Crystal & Symmetry & Case & Theory & Result \\
\hline
Mo$_{2}$NbTi$_{2}$ & R$\bar{3}$m, no. 166 & (11$\bar{2}$0) surface & the study of adsorption in HSE06 (starting from r2SCAN's structures) & ΔE_O* (HSE06) -2.90 eV \\
Zr$_{4}$MgN$_{5}$ & I4/m, no. 87 & (001) surface & the study of adsorption in HSE06 (starting from r2SCAN's structures) & ΔE_O* (HSE06) -0.262 eV \\
Ge2Te2Se & Cmc21 & (150) surface & the study of adsorption in HSE06 (starting from r2SCAN+rVV10's structures) & ΔE_O* (HSE06) 1.31 eV; ΔE_S* (HSE06) 0.36 eV; HSE06 adsorption energy difference ΔE_O* − ΔE_S* 0.95 eV \\
GaRhHf & Pnma, no. 62 & (210) surface & the study of adsorption in HSE06 (starting from r2SCAN's structures) & ΔE_O* (HSE06) -1.662 eV \\